Computed values

GaN, Cd substitutional on Ga complexed with a Cd substitutional on Ga, net spin 1 μB at charge -1 and 0 μB at charge -2 by DD-r2SCAN (remark: the pair isn't bound at some charges) -> mass-weighted lattice relaxation ΔQ between the -1 and -2 charge states 1.43 amu^½ Å, largest atom displacement on changing charge state, -1/-2 0.07 angstrom
rutile TiO$_2$ (P4$_2$/mnm, no. 136), Ni substitutional on Ti, net spin 1 μB at charge +1 and 0 μB at charge 0 by HSE06 hybrid DFT (remark: one charge is never the lowest (negative U); the spin is unsure; the same atoms are lower as another defect; depends on the cell's size) -> mass-weighted lattice relaxation ΔQ between the +1 and 0 charge states 3.20 amu^½ Å, largest atom displacement on changing charge state, +1/0 0.30 angstrom